Calculated properties

Compound	Space group	System	Functional	Remark	Result	observed
Hf3Nb3Ge2Si	#189	-	r²SCAN	-	spectral reflectance at 589 nm 59.47 %; n at 589 nm 4.104; n at 193 nm 1.656; optical constant k at λ = 193 nm 1.984	-
CoNiAl2	#38	-	r²SCAN	-	spectral reflectance at 589 nm 41.73 %; n at 589 nm 2.404; optical constant k at λ = 589 nm 2.217; n at 193 nm 1.696; optical constant k at λ = 193 nm 2.544	-
Zr4GeCdC2	#187	-	GGA-PBEsol	-	spectral reflectance at 589 nm 50.87 %; n at 589 nm 2.616; optical constant k at λ = 589 nm 2.867; n at 193 nm 1.720; optical constant k at λ = 193 nm 2.295	-
WSn4C5	#156	-	r²SCAN	-	spectral reflectance at 589 nm 28.94 %; n at 589 nm 3.115; optical constant k at λ = 589 nm 0.776; n at 193 nm 2.269; optical constant k at λ = 193 nm 2.204	-
InGaAl8As4Bi6	Pm	-	OFR2	-	spectral reflectance at 589 nm 41.04 %; n at 589 nm 4.147; optical constant k at λ = 589 nm 1.282; n at 193 nm 0.854; optical constant k at λ = 193 nm 2.190	-
RbCuSe	P63/mmc	-	HSE	-	spectral reflectance at 589 nm 18.30 %; n at 589 nm 2.455; optical constant k at λ = 589 nm 0.287; n at 193 nm 2.089; optical constant k at λ = 193 nm 0.978	-
InB3NP3	Pm	at 3 GPa	r²SCAN	-	spectral reflectance at 589 nm 32.94 %; n at 193 nm 1.628; optical constant k at λ = 193 nm 2.099	-
trirutile MgBi2O6	-	biaxially strained by +2% in the (001) plane	r2SCAN+rVV10	-	spectral reflectance at 589 nm 20.00 %; n at 589 nm 2.519; optical constant k at λ = 589 nm 0.460; n at 193 nm 1.779; optical constant k at λ = 193 nm 0.638	-
Ge5MgSe4Te2	#25	-	GGA-PBEsol	-	spectral reflectance at 589 nm 53.99 %; n at 589 nm 3.863; optical constant k at λ = 589 nm 3.153; n at 193 nm 0.907; optical constant k at λ = 193 nm 2.247	-
β′-TaRu	-	-1.5% [001] uniaxial strain	r²SCAN	-	spectral reflectance at 589 nm 48.49 %; n at 589 nm 3.909; optical constant k at λ = 589 nm 2.502; n at 193 nm 1.540; optical constant k at λ = 193 nm 3.374	-
Sr2HgGe	#221	-	GGA-PBEsol	doubtful	spectral reflectance at 589 nm 53.37 %; n at 589 nm 1.888; optical constant k at λ = 589 nm 2.803; optical constant k at λ = 193 nm 1.447	-
Th2FeSnN2As2	P-4m2	-	r²SCAN	-	spectral reflectance at 589 nm 39.15 %; n at 589 nm 3.964; optical constant k at λ = 589 nm 1.189; n at 193 nm 1.421; optical constant k at λ = 193 nm 2.285	-
VCoCd2	P4/mmm	-	GGA-PBEsol	-	spectral reflectance at 589 nm 54.41 %; n at 589 nm 3.075; optical constant k at λ = 589 nm 3.221; n at 193 nm 1.082; optical constant k at λ = 193 nm 2.087	-
PtSiCSn	#25	-	r²SCAN	-	spectral reflectance at 589 nm 59.70 %; n at 589 nm 2.331; optical constant k at λ = 589 nm 3.470; n at 193 nm 1.861; optical constant k at λ = 193 nm 1.822	-
CuAlW2O8	P-3m1	-	HSE	-	spectral reflectance at 589 nm 10.10 %; n at 589 nm 1.932; optical constant k at λ = 589 nm 0.000; n at 193 nm 2.795; optical constant k at λ = 193 nm 0.354	-
Pb4Zr3O10	I4/mmm	-	mBJ	-	spectral reflectance at 589 nm 17.40 %; n at 589 nm 2.431; optical constant k at λ = 589 nm 0.000; n at 193 nm 2.519; optical constant k at λ = 193 nm 1.667	-
Y6RuO12	#148	-	GGA-PBEsol	-	spectral reflectance at 589 nm 24.68 %; n at 589 nm 2.153; optical constant k at λ = 589 nm 1.222; n at 193 nm 2.427; optical constant k at λ = 193 nm 0.853	-
Sr2HfAsO6	#14	-	GGA-PBEsol	-	spectral reflectance at 589 nm 11.56 %; n at 589 nm 2.030; optical constant k at λ = 589 nm 0.019; n at 193 nm 2.685; optical constant k at λ = 193 nm 1.260	-
La2Ni4CuSi3	#115	biaxially strained by -1.5% in the (110) plane	LAK	-	spectral reflectance at 589 nm 51.40 %; n at 589 nm 2.610; optical constant k at λ = 589 nm 2.906; n at 193 nm 1.708; optical constant k at λ = 193 nm 2.034	-
Au	Fm-3m	+1.5% biaxial strain in the (111) plane	AM05	-	spectral reflectance at 589 nm 53.77 %; n at 589 nm 1.352; optical constant k at λ = 589 nm 2.483; n at 193 nm 1.842; optical constant k at λ = 193 nm 1.471	unstrained Au (Fm-3m): refractive index 0.2 (at 600 nm, interference layer reflectometry)
Pt5Ni	#65	-	GGA-PBEsol	-	spectral reflectance at 589 nm 75.79 %; n at 589 nm 2.106; n at 193 nm 1.378; optical constant k at λ = 193 nm 1.259	-
Ta2B	#140	-	GGA-PBEsol	-	spectral reflectance at 589 nm 48.64 %; n at 193 nm 2.426	-
Ru2CoNiAl4	P4/mmm	-	GGA-PBEsol	-	spectral reflectance at 589 nm 46.53 %; n at 589 nm 2.298; optical constant k at λ = 589 nm 2.513; n at 193 nm 2.437; optical constant k at λ = 193 nm 1.787	-
ordered In0.5Ga0.5As0.25Sb0.75	#99	-	r²SCAN	-	spectral reflectance at 589 nm 76.63 %; n at 589 nm 2.765; optical constant k at λ = 589 nm 5.757; n at 193 nm 0.936; optical constant k at λ = 193 nm 2.210	-